Computed values

* O₅Ru₂ in C2/c: r2SCAN+rVV10 theoretical density 6.41 g cm⁻³, energy relative to the most stable decomposition products -7 meV per atom, atomization energy per atom 5.02 eV/atom, N(EF) 0.06 per eV per atom
* ordered Cs₀.₅Rb₀.₅Br in R-3m: r2SCAN average volume per atom 45 A^3/atom
* Pb₄SnTe₅ in I4/mmm: HSE06 theoretical Eg 0.8 eV; vs observed: Pb0.8Sn0.2Te (alloy, Fm-3m): band gap 0.21 eV (300 K, p-type, electrolyte contact, near-surface region, capacitance-voltage extrapolation)
* CoCr₃S₆ in R3: r2SCAN theoretical direct gap Eg^dir 0.62 eV